First-principles data

[MACE-MPA-0+D3(BJ) (machine-learned potential)] monoclinic ordered Sb2S1.5Te1.5 (space group #12), +1.5% biaxial strain in the (100) plane, other dimensions held: energy relative to the unstrained cell = 3.008 meV/atom, mean in-plane stress, positive in tension = 1.084 GPa
[GFN1-xTB (tight binding)] Al4P3Sb (space group Cm), +2.4% shear strain between [010] and [001]: energy relative to the unstrained cell = 1.379 meV/atom, shear stress = 0.842 GPa
[MACE-MPA-0 (machine-learned potential)] monoclinic Y6InGaN8 (space group #12), +1.6% uniaxial strain along [010]: energy relative to the unstrained cell = 1.872 meV/atom, uniaxial stress, positive in tension = 2.651 GPa
[GFN1-xTB (tight binding)] rhombohedral Ti4CN3 (space group #166), +1.5% biaxial strain in the (0001) plane, other dimensions held: energy relative to the unstrained cell = 7.659 meV/atom, mean in-plane stress, positive in tension = 7.889 GPa
[GGA-PBE] CaCO3 (space group Pnma), +1.6% biaxial strain in the (001) plane: energy relative to the unstrained cell = 1.550 meV/atom, mean in-plane stress, positive in tension = 1.308 GPa
[rigid-ion Morse (force field)] orthorhombic MgZnGeO4 (space group #24), +2.4% uniaxial strain along [010], other dimensions held: energy relative to the unstrained cell = 2.719 meV/atom, uniaxial stress, positive in tension = 2.990 GPa
[PBEsol+D4] Te-I, -1.5% uniaxial strain along [1-100]: energy relative to the unstrained cell = 0.816 meV/atom, uniaxial stress, positive in tension = -0.573 GPa
[rev-vdW-DF2] trigonal Ge2Al2Te5 (space group #164), +2.4% biaxial strain in the (0001) plane: energy relative to the unstrained cell = 8.754 meV/atom, mean in-plane stress, positive in tension = 2.085 GPa
[MACE-MPA-0 (machine-learned potential)] tetragonal Bi2O2Se (space group #139), -1.6% biaxial strain in the (001) plane: energy relative to the unstrained cell = 5.681 meV/atom, mean in-plane stress, positive in tension = -3.011 GPa
[SCAN] tetragonal Ba3ZrTi2O9 (space group #99), +2% biaxial strain in the (001) plane: energy relative to the unstrained cell = 10.16 meV/atom, mean in-plane stress, positive in tension = 6.311 GPa
[rigid-ion Morse (force field)] trigonal MgZn5O6 (space group #156), +3% uniaxial strain along [1-100]: energy relative to the unstrained cell = 3.267 meV/atom, uniaxial stress, positive in tension = 3.039 GPa
[PET-OMat-S+D3(BJ) (machine-learned potential)] Na2O (space group Fm-3m), -1.2% uniaxial strain along [111]: energy relative to the unstrained cell = 0.425 meV/atom, uniaxial stress, positive in tension = -0.835 GPa
[rigid-ion Morse (force field)] CoFe2O4 (space group Fd-3m), -2% biaxial strain in the (001) plane: energy relative to the unstrained cell = 5.843 meV/atom, mean in-plane stress, positive in tension = -4.670 GPa
[GFN1-xTB (tight binding)] InGaN2 (space group P3m1), +2% biaxial strain in the (0001) plane: energy relative to the unstrained cell = 5.757 meV/atom, mean in-plane stress, positive in tension = 3.022 GPa
[PET-OMAD-S (machine-learned potential)] rhombohedral Ti3VC2N2 (space group #166), +1.6% uniaxial strain along [0001], other dimensions held: energy relative to the unstrained cell = 3.362 meV/atom, uniaxial stress, positive in tension = 7.138 GPa
[PET-MAD-S 1.6 (machine-learned potential)] orthorhombic Ta2NbWO8 (space group #44), -1.6% biaxial strain in the (001) plane: energy relative to the unstrained cell = 7.598 meV/atom, mean in-plane stress, positive in tension = -6.619 GPa
[PET-OMAD-S (machine-learned potential)] hexagonal ZrRuSi (space group #189), -2% biaxial strain in the (0001) plane: energy relative to the unstrained cell = 9.126 meV/atom, mean in-plane stress, positive in tension = -5.325 GPa
[GGA-PBEsol] HfTi2O6 (space group C2), +3% shear strain between [010] and [100]: energy relative to the unstrained cell = 1.017 meV/atom, shear stress = 0.518 GPa
[PET-OMat-S (machine-learned potential)] hexagonal MoWRu4Co2 (space group #187), +2% biaxial strain in the (0001) plane, other dimensions held: energy relative to the unstrained cell = 17.02 meV/atom, mean in-plane stress, positive in tension = 9.532 GPa
[SevenNet-l3i5+D3(BJ) (machine-learned potential)] nitratine (NaNO3) (space group R-3c), -0.75% biaxial strain in the (0001) plane: energy relative to the unstrained cell = 0.283 meV/atom, mean in-plane stress, positive in tension = -0.485 GPa
[GGA-PBE] monoclinic ordered Ga0.5Al0.5Sb (space group #8), +3% uniaxial strain along [010], other dimensions held: energy relative to the unstrained cell = 6.873 meV/atom, uniaxial stress, positive in tension = 2.534 GPa
[PET-OMAD-S (machine-learned potential)] SiO2 (space group P6422), -2.4% biaxial strain in the (0001) plane, other dimensions held: energy relative to the unstrained cell = 13.52 meV/atom, mean in-plane stress, positive in tension = -6.688 GPa
[rigid-ion Morse (force field)] trigonal ordered Mg0.5Zn0.5O (space group #156), +1.5% biaxial strain in the (0001) plane: energy relative to the unstrained cell = 2.194 meV/atom, mean in-plane stress, positive in tension = 1.811 GPa
[MACE-MPA-0 (machine-learned potential)] ε-In2S3, +0.8% biaxial strain in the (0001) plane: energy relative to the unstrained cell = 1.259 meV/atom, mean in-plane stress, positive in tension = 1.103 GPa